Computed values

[DFT-PBE] C4Si3Ta (P3m1), neutral Vac_C (site 1 of 4), supercell size: 32 atoms: electronic density of states near the Fermi level (within about 0.4 eV) = 0.208 states/eV per atom
[DFT (r2SCAN)] Ga2NAs (P3m1): electronic density of states near the Fermi level (within about 0.4 eV) = 0.098 states/eV per atom
[DFT-PBEsol] CSi5 (I-4m2), neutral Vac_Si (site 1 of 3), supercell size: 30 atoms: electronic density of states near the Fermi level (within about 0.4 eV) = 0.054 states/eV per atom
[GFN1-xTB (tight binding)] ordered NbS1.5Se0.5 (P3m1), Fe_Nb (next to 6 S), 1 of 8 replaced (remark: doubtful: the cells may differ in a second way, such as a distortion that only some of them made, so their differences needn't come from the stated change): electronic density of states near the Fermi level (within about 0.4 eV) = 0.819 states/eV per atom
[DFT-PBE] Ti (Im-3m): electronic density of states near the Fermi level (within about 0.4 eV) = 2.291 states/eV per atom
[DFT (LDA)] ordered Zr0.5Ti0.5Sn (Pmn2_1), Pb_Sn (10-fold site), 1 of 16 replaced: electronic density of states near the Fermi level (within about 0.4 eV) = 0.562 states/eV per atom
[DFT-PBE] TaSi2 (P3112), Zr substituting for Ta, 1 in 9: electronic density of states near the Fermi level (within about 0.4 eV) = 0.281 states/eV per atom
[DFT (LDA)] A15 Mo3Si (Pm-3n): electronic density of states near the Fermi level (within about 0.4 eV) = 0.475 states/eV per atom
[TPSS] CHfNTi (R3m), Pb_Hf, 1 of 7 replaced: electronic density of states near the Fermi level (within about 0.4 eV) = 0.317 states/eV per atom
[DFT-PBE] As3In6PSb2 (P3m1): electronic density of states near the Fermi level (within about 0.4 eV) = 0.495 states/eV per atom
[vdW-DF-cx] tetragonal AsGe, neutral Ge_i, supercell size: 32 atoms: electronic density of states near the Fermi level (within about 0.4 eV) = 0.295 states/eV per atom
[DFT-PBEsol] ordered Ta0.5Nb0.5Co2 (F-43m), neutral Vac_Nb, supercell size: 24 atoms: electronic density of states near the Fermi level (within about 0.4 eV) = 1.430 states/eV per atom, spin polarization P close to the Fermi level = -11.02 %